aqueous-phase [Ca(C6H6O7)(H2O)5], dodecahedral, singlet, ligand bound by 1 alcohol OH and 2 carboxyl O, protonated at carboxyl O and coordinated alcohol O; ligand, in any protonation state: citrate / B3LYP-D4/C-PCM with 12 explicit outer waters / average Ca–O(carboxyl) bond length: 2.415 Å / average Ca–alcohol OH distance: 2.540 Å / average calcium–water bond length: 2.506 Å / number of H-bonds donated by the solute to the outer waters: 9 / number of solute–outer water hydrogen bonds with the solute as acceptor: 9